Simulation summary

Task: estimate the r2SCAN+rVV10 result for a surface Zn atom (bonded to 4 O; 1.2 Å below the adsorbate-free surface's top heavy atom; one of 4 alike) beside reacted Si2Cl6 (split into Cl5Si2 (on O) and Cl (on Zn)) on (0001) face of wurtzite-structure ZnO after hydroxylation, carrying 5.6 OH bridges per nm² (areal coverage of 0.92 per square nanometer) (remark: the slab has an unscreened polarization field; other products may be lower).
Answer: minimum Zn–O bond length 1.97 angstrom and longest Zn–O bond length 1.99 angstrom